Calculated properties

NiAgAl2 (C2/m, no. 12), (010)-oriented surface, 4.3 Å slab / PET-OMat-S (machine-learned potential) / surface energy: 1.27 J/m2
AlCu (C2/m, no. 12), (100)-oriented surface, 7.6 Å slab / MACE-MPA-0 (machine-learned potential) / surface energy: 1.21 J/m2
Ga2Al2N3As (Cm, no. 8), (010)-oriented surface, 8.4 Å slab / PBE / surface energy: 0.44 J/m2
SbPbAsO6 (P312), (11-20) surface, 7.8 Å film / PBE / surface energy: 0.74 J/m2
ordered Mg0.5Hg0.5O (P3m1, no. 156), (11-20)-oriented surface, 8.4 Å slab / PBEsol / surface energy: 0.64 J/m2
L12 MgAg3, (111)-oriented surface, 7.1 Å slab / PET-OMAD-S (machine-learned potential) / surface energy: 0.95 J/m2
CsCl-type RuSi (Pm-3m), (110) surface, 10.2 Å film / MACE-MPA-0 (machine-learned potential) / surface energy: 1.70 J/m2
CoPd (Pmmn), (100) surface, 5.3 Å film / LDA (remark: doubtful: it includes the strain energy of another functional's geometry) / surface energy: 2.58 J/m2